First-principles data

| formula | space group | system | functional | remark | result |
|---|---|---|---|---|---|
| amorphous In-Ga-Zn oxide (In:Ga:Zn = 1:1:4) | - | Zn atom (bonded to 4 O; 3.40 Å from the defect) at an O vacancy holding one H (charge +1; as H on metal; the missing O was bonded to 1 Ga and 3 Zn; nearest metals Ga at 1.7 Å, Zn at 1.9 Å, Zn at 2.5 Å, Zn at 2.6 Å and Zn at 3.2 Å) | LAK on r²SCAN geometries | such values missed their lab check; a learned potential made the glass; includes a lasting rearrangement of the glass | ⁶⁷Zn quadrupole coupling C_Q (eQV_zz/h) 18.8 MHz |
| cubic AsB | #216 | substitutional Mg impurity at the B site (Mg$_{B}$) | DFT-r2SCAN | - | number of unpaired electrons in the 0 charge state 1; number of unpaired electrons in the -1 charge state 0.0 |
| amorphous Zn2SiO4 | - | reaction Zn-O + H2O → Zn-OH + H-O of one molecule with one Zn-O bond, lowest found in a search over such bonds | PBE0-D3(BJ) on r²SCAN+rVV10 geometries | barely checked against measurements; a learned potential made the glass; probably about 0.2 eV too low, to judge by coupled cluster on molecules; the search is unsure in glasses with a metal; the molecule may have easier ways to react; the attacked bond doesn't fully break | transition state energy E$_{TS}$ (referenced to the free gas and pristine glass) -0.74 eV |
| In–O bond cleavage in InF$_2$(H$_2$O)-OIn(OH)$_2$(H$_2$O) (a cluster model of In$_2$O$_3$) by F⁻ in aqueous solution | - | 3 further explicit waters, etchant at 1 mol/L, a path on which the metal first binds the new group | r²SCAN-D4/SMD//B3LYP-D4 | this method missed its lab check; includes the metal's uptake of water; the metal may hold too few waters; forms with a further bridge, which can be much lower, were left out | G(reactant complex) − G(separated reactants) at 25 °C -64.2 kJ/mol; relative Gibbs energy of TS1 (In-F formation, 25 °C, separated reactants taken as zero) -39.9 kJ/mol; Gibbs free energy of the intermediate (bond intact, new non-water ligand on the metal) relative to the separated reactants at 25 °C -90.8 kJ/mol; ΔG of TS2 vs. separated reactants (In–O cleavage, 25 °C) -39.1 kJ/mol; free energy of the product complex with respect to the isolated reactants at 25 °C -41.0 kJ/mol |
| electron-induced dipolar dissociation of gaseous BF$_2$(OH) into F⁻ and BF(OH)⁺ | - | - | PBE0-D3(BJ)//ωB97X-D3(BJ) | not checked against measurements | thermodynamic threshold energy at 0 K 11.55 eV |
| the gas-phase reaction HfCl3(NMe2) → HfCl2(NMe2) + Cl | - | - | PBE0-D3(BJ) | not checked against measurements | bond dissociation enthalpy at 298 K 506.5 kJ/mol; molar reaction entropy Δ_rS_m at 298 K and 1 bar 132 J/(mol K) |
| reaction [CrF$_4$(H$_2$O)$_2$]⁻(aq) ⇌ [CrF$_4$(OH)(H$_2$O)]²⁻(aq) + H⁺(aq) | - | - | LC-ωPBE-D3(BJ)/SMD//B3LYP-D4 with no outer waters and a literature proton hydration energy | the same calculation in ωB97M-V/SMD missed its lab check; the method's mean absolute error on like measurements is 4.1 log units | pKa (25 °C) 14.6 |
| reaction HCl* → Cl* + H* on Si-terminated tetragonal MoSi2(112) precovered with 4.8 Cl per nm² | - | 1.24 nm² cell | rev-vdW-DF2 | this method missed its lab check on clean surfaces' barriers; the surface itself rearranges; the layer rearranges into a higher form than its reference, and a lower one may exist | energy barrier for the surface reaction from the adsorbed initial state 0.53 eV; reverse activation energy relative to the separately adsorbed products 1.43 eV; transition-state level on the energy profile, with the gas-phase reactant as zero 0.30 eV; coverage-induced shift of the transition-state energy from its clean-surface value, both relative to the gas phase 0.36 eV |
| Al interstitial in a-TiN | - | relaxed from the largest voids, mean over sites | RPBE on r²SCAN geometries | not checked against measurements; a learned potential made the glass; the glass settled further at some sites | formation energy with μ_Al = E(bulk Al) 0.65 eV |
| W(110) with 0.9 F/nm² on the terrace | - | etch step *WF2 + *F → WF3(g) (the W is an adatom, and takes F from the terrace), 1.13 nm² cell | rev-vdW-DF2//r²SCAN+rVV10 | not checked against measurements; the open-shell product is less sure | net reaction energy after product desorption 5.46 eV; reaction energy of the product desorption step 5.41 eV |
| 4H-CSi | - | substitutional Ta impurity at the C site (Ta$_{C}$), 4H polytype, quasi-cubic (k) C site, charge +1, Ta relaxed off the site, no free-carrier scattering, 1e20 defects/cm³ | r²SCAN + T-matrix and Boltzmann transport | this method missed its lab check on dopants that give free carriers; the defect's scattering is probably a little low | κ$_{lat}$ perpendicular to c at 300 K 104 W/m-K; phonon thermal conductivity parallel to the c-axis at T = 300 K 95.7 W/m-K |
| Co | #225 | free-standing 0.73 nm diameter [100] nanowire, 14 atoms per repeat | r²SCAN on rescaled PBEsol geometries | - | largest local magnetic moment on any atom 2.03 μB; algebraically smallest magnetic moment on any atom (largest moment defined as positive) 1.80 μB; sum of local magnetic moments per 14-atom cell 26.76 μB |
| Sn–Tl pair (neutral atoms, isolated) | - | lowest electronic state found | scalar-relativistic r²SCAN | - | relative energy E$_{rel}$ of the second-lowest vs. the lowest electronic configuration found at 0.4 Å 0.59 eV; relative energy E$_{rel}$ of the second-lowest vs. the lowest electronic configuration found at 0.45 Å 0.64 eV; relative energy E$_{rel}$ of the second-lowest vs. the lowest electronic configuration found at 0.5 Å 0.19 eV; relative energy E$_{rel}$ of the second-lowest vs. the lowest electronic configuration found at 0.6 Å 0.09 eV; relative energy E$_{rel}$ of the second-lowest vs. the lowest electronic configuration found at 0.8 Å 0.03 eV; relative energy E$_{rel}$ of the second-lowest vs. the lowest electronic configuration found at 0.9 Å 0.62 eV |
| amorphous GaZnO_x (Ga/Zn = 1/1) | - | O atom (bonded to 2 Ga and 1 Zn; 3.83 Å from the defect) at interstitial H (charge +1; as a hydroxyl; nearest metals Ga at 2.3 Å, Zn at 2.3 Å, Ga at 2.4 Å, Ga at 2.6 Å and Zn at 2.8 Å) | HSE06 on r²SCAN geometries | such values missed their lab check; a learned potential made the glass | C_Q (e²qQ/h) of ¹⁷O 4.63 MHz |
| glassy InGaZnO$_4$ | - | In atom (neighbours O at 2.07, 2.07, 2.08, 2.19 and 2.37 Å; nearest metal In at 3.21 Å), defect-free, quenched sample 3 | LAK ΔSCF on r²SCAN geometries | not checked against measurements; a learned potential made the glass | In 3d core-level binding energy shift relative to the In average in the defect-free film -0.23 eV |
| amorphous InGaO_x (In/Ga = 3/1) | - | metal atom (of those within 4 Å) whose 1s level changes most at an O vacancy (charge +2) | LAK ΔSCF on r²SCAN geometries | not checked against measurements; a learned potential made the glass; without the cell's charged background, about 0.2 eV higher per unit of positive charge; some sites include a lasting rearrangement of the glass | In 3d BE shift vs. the defect-free film's In mean (average of the 7 sites with 5 O as bonded neighbors) 0.20 eV; In 3d BE shift vs. the defect-free film's In mean (average of the 3 sites with 6 O as bonded neighbors) 0.37 eV |
| the reaction CH3NH* → CH2NH* + H* on Ni/Si-terminated NiSi(010) (axes b < a < c) | - | - | r²SCAN+rVV10//rev-vdW-DF2 | not checked against measurements | energy change of the surface reaction, each species adsorbed on its own -0.55 eV |
| atomic F adsorbed on bare tetragonal SrTiO3(001), SrO-ended | - | coverage 0.83 per nm² | r²SCAN+rVV10 | the real surface's reconstruction is left out | adsorption-induced deformation energy of the surface 1.28 eV; interaction energy between the distorted adsorbate and distorted surface -4.54 eV; non-local van der Waals contribution to the adsorption energy -0.03 eV; ΔE$_{ZPE}$ on adsorption 0.04 eV; highest harmonic wavenumber of the adsorbate 271 cm⁻¹ |
| H-covered Si(001)-2×1, with its top two layers of Ge | - | reaction H* + H* → H2(g) (recombinative desorption) with one atom from each of two neighbouring top atoms that aren't dimerised (GeH-H and GeH-H), 2.36 nm² cell | transition-state theory on rev-vdW-DF2//r²SCAN+rVV10 | r2SCAN+rVV10 missed its lab check on barriers; a lower path may exist | decadic logarithm of the kinetic constant for passing over the barrier, k in s⁻¹, at 400 °C 1.0; decadic logarithm of the kinetic constant for passing over the barrier, k in s⁻¹, at 600 °C 4.1; decadic logarithm of the kinetic constant for passing over the barrier, k in s⁻¹, at 800 °C 6.0; decadic logarithm of the kinetic constant for passing over the barrier, k in s⁻¹, at 1000 °C 7.4 |
| surface reaction Si$_2$H$_6$* + I* → SiH$_3$SiH$_2$* + HI* on the Si-terminated NbSi$_2$(10$\bar{1}$2) surface | - | - | r²SCAN+rVV10//rev-vdW-DF2 | the same calculation in rev-vdW-DF2 missed its lab check; only an estimate, as no saddle converged | E$_{act}$ vs. separately adsorbed reactants 1.47 eV |
| Ni3Si | Pm-3m | interstitial Si, Si-Ni dumbbell on Ni's site, oriented about ⟨100⟩ | PBEsol + dilute-defect thermodynamics | not checked against measurements; uses lower magnetic states in which it wasn't relaxed | apparent defect formation energy at 300 °C, stoichiometric composition 4.44 eV; effective formation energy at 300 °C with 0.2 at.% excess Ni 5.33 eV; effective formation energy at 300 °C with 0.2 at.% excess Si 3.55 eV |
| amorphous SiO$_2$ surface bearing 4.1 OH groups per nm² | - | reaction Ru(tmm)(CO)3 → Ru(tmm)(CO)2* + CO (Ru(tmm)(CO)3 = tricarbonyl(trimethylenemethane)ruthenium) at a full inhibitor layer of CF3COOH (bound by CF3COOH + OH* → C2O2F3* + H2O; 3.4 per nm²), less one molecule per cell,, 1.45 nm² cell | ωB97M-V//r²SCAN+rVV10 | not checked against measurements; one patch of a glass that a learned potential made; the slab has a lower form | ΔE$_r$ for forming the adsorbed products from the non-interacting reactants 0.76 eV; reaction energy between isolated reactants and isolated products 0.92 eV |
| wurtzite GaN with Sr on 4.17% of the cation sites and Sn on 4.17% of the cation sites | - | stress-free, one quasi-random Ga44Sr2Sn2N48 cell, single domain | DFT-r2SCAN | not checked against measurements | e33 piezoelectric coefficient 0.78 C/m2; e31 piezoelectric coefficient -0.40 C/m2; e15 piezoelectric coefficient -0.31 C/m2; piezoelectric modulus e$_{31}$,f of a laterally clamped film -0.62 C/m2 |
| Ti$_3$AlC(001)/m-HfO$_2$(001)/Ti$_3$AlC(001) stack | - | O atom (bonded to 3 Hf at 2.04 to 2.21 Å; 3.1 Å from the defect's centre; 4.3 Å into the monoclinic HfO2(001) from the electrode's outer plane) at Al on Hf's site (2.8 Å into the monoclinic HfO2(001) from the electrode's outer plane) in a stack | r²SCAN ΔSCF | atoms' shifts narrowly missed their lab check; one small model of the interface; the stack's own moments are left out | O 1s CLS vs. the same atom with the defect absent -0.33 eV |